DFT results

Q: What does rev-vdW-DF2 give for the surface step COH* ⟶ OH* + C* on the silicon-terminated (112) facet of tetragonal WSi2 (remark: this method missed its lab check; the surface itself rearranges)?
A: The energy barrier for the surface reaction from the adsorbed initial state is 0.96 eV.

Q: What does rev-vdW-DF2 give for the reaction AlCl* → Al* + Cl* on Cu(111) (remark: this method missed its lab check)?
A: The energy barrier for the surface reaction from the adsorbed initial state is 0.94 eV and the TS energy vs. gas-phase reactant is -1.19 eV.

Task: estimate the RPBE//rev-vdW-DF2 result for SiI3N(CH3)2* dissociation to N(CH3)2* + SiI3* on Mo3Si(110)-Si (remark: an adsorbate has partly split; the reactant is unbound in this method, so this means little).
Answer: energy barrier for the surface reaction from the adsorbed initial state 0.24 eV

Task: estimate the RPBE//rev-vdW-DF2 result for the reaction SiHF3* → SiHF2* + F* on Mo(110) (remark: the path may rise further; it probably has a faster way to split; only an estimate, as no saddle converged; the reactant is unbound in this method, so this means little; the top lies below the separated reactants or products).
Answer: energy barrier for the surface reaction from the adsorbed initial state -0.05 eV

Task: estimate the RPBE//rev-vdW-DF2 result for the reaction Hf(N(CH3)2)(NH)* → Hf(N(CH3)2)N* + H* on Hf/N-terminated HfN(100) (remark: the program warned about an electronic state; the barrier may be too low, as DFT didn't follow the whole path).
Answer: energy barrier for the surface reaction from the adsorbed initial state 1.23 eV

Q: What does r²SCAN+rVV10//rev-vdW-DF2 give for *RhH(CO)3 → *Rh(CO)3 + *H over Rh(111) (remark: the same calculation in rev-vdW-DF2 missed its lab check; the slab's lower magnetic state isn't used)?
A: The energy barrier for the surface reaction from the adsorbed initial state is 0.13 eV.

Q: What does RPBE//rev-vdW-DF2 give for the reaction Si2* → 2 Si* on Ni/Si-terminated NiSi(111) (remark: an adsorbate's atoms are at most weakly bonded to each other; the barrier may be far too high, as the path may not begin at the reactant's lowest pose)?
A: The energy barrier for the surface reaction from the adsorbed initial state is 0.69 eV.

Q: What does optB88-vdW//rev-vdW-DF2 give for the reaction Mo((CH3)3CN)2(N(CH3)2)(NH)* → Mo((CH3)3CN)2(N(CH3)2)N* + H* on Mo/N-terminated β-Mo2N(001) (remark: the same calculation in rev-vdW-DF2 missed its lab check; the program warned about an electronic state)?
A: The energy barrier for the surface reaction from the adsorbed initial state is 1.27 eV.

Q: What does rev-vdW-DF2 give for HCOOH* dissociation into HCO* and OH* on Co(0001) (remark: this method missed its lab check; the barrier may be far too high, as the path may not begin at the reactant's lowest pose)?
A: The energy barrier for the surface reaction from the adsorbed initial state is 0.64 eV and the TS energy vs. gas-phase reactant is -0.01 eV.

Task: estimate the RPBE//rev-vdW-DF2 result for the reaction Al(Me-amd)(CH3)* → Al(Me-amd)* + CH3* on Ru(10-15) (Me-amd: N,N'-dimethylacetamidinate) (remark: the top lies below the separated reactants or products).
Answer: energy barrier for the surface reaction from the adsorbed initial state -0.02 eV

Q: What does rev-vdW-DF2 give for the reaction (MeCp)* → cyclo[C(CH2)CHCHCHCH]* + H* on Ir(211) (remark: this method missed its lab check)?
A: The energy barrier for the surface reaction from the adsorbed initial state is 0.65 eV.

Q: What does rev-vdW-DF2 give for the reaction SiH2Cl* → SiH2* + Cl* on Ni-terminated δ-Ni2Si(100) (axes b < a < c) (remark: this method missed its lab check)?
A: The energy barrier for the surface reaction from the adsorbed initial state is 0.41 eV.